{"formula": "C16H11BrO", "sg": "P2_1/c, #14", "case": "at 3 GPa", "xc": "HSE06+D3", "longest Br–neighbour distance in the first coordination sphere [Å]": 1.913, "volumetric change [%]": -15.05}
{"formula": "ordered TiI2.5Br0.5", "sg": "Amm2, #38", "xc": "HSE06+D3", "longest Br–neighbour distance in the first coordination sphere [Å]": 2.515}
{"formula": "Br1 F1 O2", "sg": "Cc, #9", "case": "at 3 GPa", "xc": "HSE06+D3", "longest Br–neighbour distance in the first coordination sphere [Å]": 1.598, "volumetric change [%]": -15.86}
{"formula": "C6H5BrN2", "sg": "P-1, #2", "case": "at 2 GPa", "xc": "HSE06+D3", "longest Br–neighbour distance in the first coordination sphere [Å]": 2.078, "volumetric change [%]": -12.62}